Computed values

Compound  Symmetry  System  Method  Result
tetragonal PdRhTa2  P4/mmm, tetragonal  -  PET-OMat-S (machine-learned potential)  atomic volume 16.2 Å3/atom
Ga2NAs  P3m1  -0.5% biaxial strain in the (0001) plane  PBEsol  ρλ product along [001] 74.99 10⁻¹⁶ Ω m²; strain energy per atom 0.528 meV/atom; average in-plane stress (tensile positive) -1.002 GPa